DFT results

BiTe2Br4 (P-1, triclinic), (010) surface, terminated by Br over BiBr, from the bulk band edges by HSE06 hybrid DFT => electron affinity χ 5.64 eV
spinel MgRh2O4, (110) surface, terminated by half a plane of O over half a plane of Rh, half a plane of O and MgRhO2, from the bulk band edges by r2SCAN meta-GGA => electron affinity χ 4.10 eV